First-principles data

chalcopyrite GaAgTe$_2$ by PBE0@PBE → calculated energy gap 1.76 eV; vs expt.: band gap = 1.32 eV (chalcopyrite, 300 K)
MnCo [R-3m], +1.2% shear strain between [11-20] and [0001] by DFT-PBEsol → DOS near E$_F$ (about ±0.2 eV) 1.684 states/eV per atom, mean magnitude of the group velocity on the Fermi surface 3.185 10⁵ m/s